Calculated properties

Calculations on gold in place of an nickel atom in amorphous Ni50Zr50 (mean of the per-site values) with RPBE on r2SCAN geometries (remark: the same calculation in r2SCAN missed its lab check; a learned potential made the glass; only 1 site gave a value; sites were chosen for an easy hop of the host's atom) yield a vacancy-assisted diffusion activation energy measured from the Ni self-diffusion value (difference of migration barriers, less the binding to the vacancy) of -0.08 eV.
With r2SCAN, we obtain for Mo on Ni's site in amorphous Ni50Zr50 (mean over sites) (remark: this method missed its lab check; a learned potential made the glass; only 1 site gave a value; sites were chosen for an easy hop of the host's atom) a vacancy-assisted diffusion activation energy measured from the Ni self-diffusion value (difference of migration barriers, less the binding to the vacancy) of 0.08 eV.
Calculations on Cu on Ni's site in amorphous Ni60Nb40 (mean over sites) with r2SCAN (remark: this method missed its lab check; a learned potential made the glass; only 2 sites gave a value; sites were chosen for an easy hop of the host's atom) yield a vacancy-assisted diffusion activation energy measured from the Ni self-diffusion value (difference of migration barriers, less the binding to the vacancy) of -0.16 eV.
Calculations on rhodium in place of an nickel atom in amorphous Ni50Zr50 (mean of the per-site values) with r2SCAN (remark: this method missed its lab check; a learned potential made the glass; only 1 site gave a value; sites were chosen for an easy hop of the host's atom) yield a vacancy-assisted diffusion activation energy measured from the Ni self-diffusion value (difference of migration barriers, less the binding to the vacancy) of -0.01 eV.